DFT results

When defect chalcopyrite Ga2Se4Zn (I-4) is calculated with DFT (r2SCAN), the largest component of the Pockels tensor is 3.85 pm/V, the maximum electro-optic figure of merit n³r is 67.2 pm/V and the largest n³r divided by the dielectric constant along the field is 6.89 pm/V.

We ran DFT (r2SCAN) on Cu3F3MoO3 (R3) and found that its largest component of the Pockels tensor is 9.04 pm/V, its maximum electro-optic figure of merit n³r is 264 pm/V and its largest n³r divided by the dielectric constant along the field is 15.1 pm/V.

We ran DFT (r2SCAN) on AsGaOSr (P63mc) and found that its largest component of the Pockels tensor is 1.84 pm/V, its maximum electro-optic figure of merit n³r is 23.6 pm/V and its largest n³r divided by the dielectric constant along the field is 2.05 pm/V.

We ran r²SCAN and r²SCAN+rVV10 on Al2InSb3 (Cc) and found that its largest component of the Pockels tensor is 3.35 pm/V, its maximum electro-optic figure of merit n³r is 127 pm/V and its largest n³r divided by the dielectric constant along the field is 9.88 pm/V.

When OS4Sr5 (I4) is calculated with r²SCAN and r²SCAN+rVV10, the largest component of the Pockels tensor is 0.83 pm/V, the maximum electro-optic figure of merit n³r is 7.12 pm/V and the largest n³r divided by the dielectric constant along the field is 0.57 pm/V.

When ordered BeSn0.5Ge0.5P2 (I-4) is calculated with DFT (r2SCAN), the largest component of the Pockels tensor is 1.25 pm/V, the maximum electro-optic figure of merit n³r is 38.3 pm/V and the largest n³r divided by the dielectric constant along the field is 3.36 pm/V.

When CrLiO4Rb (P31c) is calculated with DFT (r2SCAN), the largest component of the Pockels tensor is 2.63 pm/V, the maximum electro-optic figure of merit n³r is 11.7 pm/V and the largest n³r divided by the dielectric constant along the field is 2.05 pm/V.

We ran r²SCAN and r²SCAN+rVV10 on beta-Ge2Hg3K2S8 and found that its largest component of the Pockels tensor is 8.54 pm/V, its maximum electro-optic figure of merit n³r is 97.2 pm/V and its largest n³r divided by the dielectric constant along the field is 9.07 pm/V.